DFT results

r²SCAN+rVV10 run on monoclinic C12H14Br2CuN2 (No. 14) finished: ⟨V_Bader⟩(N) = 12.3 Å³, ⟨V_Bader⟩(H) = 6.6 Å³, ⟨V_Bader⟩(Cu) = 12.2 Å³, ⟨V_Bader⟩(C) = 10.3 Å³, ⟨V_Bader⟩(Br) = 36.0 Å³